First-principles data

Hf on Ru's site in amorphous Ru70Ta30, mean over sites by DFT (r2SCAN) (remark: a learned potential made the glass) => electrons lost by Hf according to Bader charge analysis 1.41 e, Bader volume of Hf 12.6 Å3, m_Hf 0 μB, NN distance around Hf 2.57 angstrom
argutite (GeO2), point defect Fe_{Ge}, charge -1, spin 5/2, about D2h symmetry, nucleus: O with 3 Ge at 1.87 to 1.89 Å, 4.37 Å from the atom with the most spin, mean of 2 alike by PBEsol on HSE06 geometries => ¹⁷O A_iso -2.81 MHz, ¹⁷O anisotropic HFCC A_aniso (A∥ = A_iso + 2A_aniso) -0.29 MHz, electric quadrupole interaction constant eQV_zz/h of O-17 7.52 MHz, ∫(ρ↑ − ρ↓) dV over the atom's Voronoi cell 0.008 electrons
the reaction Ru(CH3)Cp(CO)2* → Ru(CH2)Cp(CO)2* + H* on Ru(0001) precovered with 10.1 H per nm², 1.59 nm² cell by r2SCAN+rVV10//rev-vdW-DF2 (remark: the same calculation in rev-vdW-DF2 missed its lab check on clean surfaces' barriers; the search may have missed a lower arrangement of the layer) => activation barrier relative to the adsorbed reactant 0.48 eV, energy of the activated complex relative to the reactant in the gas phase -2.49 eV, change in transition-state energy from the clean surface, with both energies relative to the gas 0.59 eV
Ni2Al3 intermetallic (space group P-3m1), solute Sb atoms, rich limits from the elemental reference phases or the onset of spontaneous vacancy formation, neglecting secondary compound phases by PBEsol on r2SCAN geometries (remark: the same calculation in r2SCAN missed its lab check; may not be converged with the cell's size; this route is in doubt) => equilibrium activation energy for diffusion by the Ni vacancy mechanism, relative to its most stable site (Ni-rich limit) 7.00 eV, equilibrium activation energy for diffusion by the Ni vacancy mechanism, relative to its most stable site (Al-rich limit) 2.86 eV
interfacial Co in the Ir(111)/SiO2(0001) coincidence interface (crystalline SiO2, α-quartz structure, O-terminated), one solute per 0.83 nm² of interface, lattice-matched at 13:4 surface cells with a 13.9° twist, mismatch strain of -0.4% and -0.4% taken up by SiO2 by RPBE (remark: the same calculation in r2SCAN missed its lab check; an idealized interface, with no sites tried inside the SiO2; the partner has distorted; the fracture surfaces are metastable; the bare oxygen-rich face may have a lower form) => Rice-Wang embrittlement energy per solute atom, signed negative for embrittlers and positive for cohesion enhancers, solute ending up on the Ir fracture surface -0.05 eV
borosilicate glass with an atomic ratio B:Si = 4:15 (modeled as Si30B8O72), one N2 molecule, at one cell's bottleneck, in a ring of 6 Si, 2 B and 8 O atoms, centred 2.04 Å from the nearest atom of the undisturbed glass, closest contact N to O 2.47 Å by rev-vdW-DF2 on r2SCAN+rVV10 geometries (remark: not checked against measurements; the glass is a bond-switching model) => energy barrier for permeation from the gas phase to the highest saddle point on the most favourable path through the glass 1.14 eV, diffusion barrier (highest point on the lowest-barrier path through the glass, relative to the lowest-energy site) 1.43 eV
4H-CSi, H_{i}–Ti_{Si} complex, 4H polytype, charge 0, spin 1/2, on the quasi-cubic site of Si, about Cs symmetry, nucleus: Ti with 1 H at 1.78 Å and 5 C at 1.98 to 2.55 Å, part of the defect and with the most spin by r2SCAN on HSE06 geometries (remark: transition-metal guests' couplings missed their lab check; this charge is never the stable one; much of the isotropic part may be the PAW potential's error; the orbital term is left out, and may be large; in a test radical the isotropic part was over 25% off the all-electron value) => isotropic part of the ⁴⁷Ti hyperfine tensor 22.8 MHz
Ge(110), with one H on each top Ge atom, etch step (*Ge)(*GeH)2Ge(OH) + H2O(g) + NH3(g) → (*GeH)2Ge(OH)2 + *GeH + NH3(g) (H2O breaking the Ge-Ge back bond, with NH3 as the proton's relay), 1.36 nm² cell by r2SCAN+rVV10 => zero-point contribution to the pre-reaction co-adsorption energy of the two molecules 0.18 eV, change in zero-point energy from isolated reactants to isolated products -0.02 eV
TaSi2 (space group P6222), free-standing 0.87 nm diameter [0001] nanowire, 27 atoms per repeat, as Ta9Si18 by RPBE on rescaled r2SCAN geometries (remark: not checked against measurements; partly reconstructed from the ideal cut) => per-atom excess energy E_exc vs. bulk (0 K) 0.843 eV atom⁻¹, excess energy per unit nominal surface area at 0 K 2.00 J m-2
amorphous In-Ga-Zn-O (In:Ga:Zn = 1:3:2), O atom (of a hydroxyl; neighbours Zn at 1.94 Å (which has 5 O), In at 2.13 Å (4 O); H at 0.977 Å; 0.98 Å from the defect) at interstitial H (charge -1; as a hydroxyl; nearest metals Zn at 2.3 Å, Zn at 2.4 Å, Ga at 2.6 Å, In at 2.6 Å and In at 3.0 Å) by HSE06 on r2SCAN geometries (remark: such values missed their lab check; a learned potential made the glass; metals trap two of the electrons, and in HSE06 such forms are almost never as stable as charge +1) => ¹⁷O quadrupole coupling constant (C_Q) 6.35 MHz, asymmetry parameter of the nuclear quadrupole interaction 0.62
W_2 on clean monoclinic ZrO2(-111), energetically preferred flat adsorption geometry by r2SCAN+rVV10 => shortest W-W distance in the cluster 2.19 angstrom, distance to the nearest surface O atom 2.01 angstrom, net Bader charge of the cluster 0.61 e, net spin magnetisation of the cluster by Hirshfeld partitioning 0.0 μB, adhesion energy from a single-point free-cluster reference at the supported geometry (positive if bound) 4.14 eV
bare Pt(111), ordered monolayer of the sulfonic acid C6H6O3S (R-SO3H → RSO3* + ½ H2, R = phenyl), 5 molecules per nm², 2 per cell by BEEF-vdW on rev-vdW-DF2 geometries (remark: not checked against measurements; includes a rearrangement of the surface) => ΔE_rxn per molecule (vs uncoated surface + gas, negative if favourable) -0.16 eV